[RPBE] single Ir adatom at a close-packed step on the V(110) surface (remark: the same calculation in r2SCAN+rVV10 missed its lab check on barriers): ledge diffusion barrier, hopping at the foot of the step = 0.471 eV, hopping barrier for interlayer transport down the step, measured from the upper-edge site = 1.663 eV, push-out barrier for step descent, from the upper edge = 0.397 eV